First-principles data

At the DFT (LDA) level, a sheet of PtSeTe shows a formation enthalpy of -0.23 eV/atom.
At the MACE-MPA-0 (machine-learned potential) level, Sc$_2$GaN$_3$ [P-3m1, No. 164] shows a formation enthalpy of -1.32 eV/atom.
At the DFT (r2SCAN) level, NbTaCTe [Imm2, No. 44] shows a formation enthalpy of -0.06 eV/atom.
When Li2SeO3 (phase not stated) is measured, the formation enthalpy is -1031.8 kJ/mol, or -1.7823 eV/atom (298 K, solution calorimetry). According to DFT (PBE), Li2SeO3 [Cc] (remark: doubtful: it includes the strain energy of another functional's geometry) has a formation enthalpy of -1.50 eV/atom.
Measurements on NaCl (Fm-3m) find a formation enthalpy of -411.15 kJ/mol (halite, 298 K). According to MACE-MPA-0 (machine-learned potential), NaCl (sodium chloride) has a formation enthalpy of -1.91 eV/atom.
At the PET-OMAD-S+D3(BJ) (machine-learned potential) level, a nanosheet of WSTe shows a formation enthalpy of -0.28 eV/atom.
At the optB88-vdW level, GaIn$_2$As$_2$Sb [P3m1, No. 156] (remark: doubtful: it includes the strain energy of another functional's geometry) shows a formation enthalpy of -0.18 eV/atom.
According to DFT (r2SCAN), AuTh [Cmcm, No. 63] (remark: doubtful: it includes the strain energy of another functional's geometry) has a formation enthalpy of -0.67 eV/atom.